InAl7N8 in No. 8, Mn(Al) defect, alloy with ordered site occupancy, 4b crystallographic site with 4 adjacent nitrogen atoms, 1.90 Å away on average by DD-RSH-CAM (remark: a charge may not be stable; this method missed its lab check) => highest stable charge 2 e
alpha-GeSe in Pnma, Ni on Ge's site by r²SCAN+rVV10 with HSE06 band edges (remark: this method missed its lab check) => highest stable charge 0.00 e, lowest stable charge -2 e
rhombohedral Bi2Te3, As(i) defect by HSE (remark: a lower state may be missing; a further charge may be stable; this method missed its lab check) => highest stable charge 3 e, lowest stable charge -1 e
diamond-cubic Ge in Fd-3m, Co on Ge's site by r²SCAN with HSE06 band edges (remark: a further charge may be stable; this method missed its lab check) => highest stable charge 0.00 e, lowest stable charge -1 e
zinc-blende BAs, Cr(B) defect by HSE (remark: this method missed its lab check) => highest stable charge 1 e, lowest stable charge -1 e
tetragonal PbTiO3 in No. 99, Ru(Ti) defect by HSE => highest stable charge 1 e, lowest stable charge -2 e
monoclinic HfO2 in P21/c, Zr on Hf's site by r²SCAN with HSE06 band edges (remark: a further charge may be stable) => highest stable charge 0.00 e
t-Te, W(i) defect by r²SCAN+rVV10 with HSE06 band edges (remark: a lower state may be missing; a charge may not be stable; this method missed its lab check) => highest stable charge 3 e, lowest stable charge -1 e
sapphire (Al2O3), Ag(i) defect by r²SCAN with HSE06 band edges (remark: a lower state may be missing; the guest may have taken a host atom's site; the carriers may be the host's own; a charge may not be stable) => highest stable charge 4 e
ZnInGaO4 in No. 160, Nb(In) defect by r²SCAN with HSE06 band edges (remark: a further charge may be stable) => highest stable charge 2 e, lowest stable charge 0.00 e
Cu2O in No. 224, P(Cu) defect by r²SCAN with HSE06 band edges => highest stable charge 2 e
cubic Sc2O3, Mg(Sc) defect, at the 24d position, 6 × O at ⟨d⟩ = 2.12 Å by HSE (remark: a charge may not be stable; not checked against measurements) => highest stable charge 3 e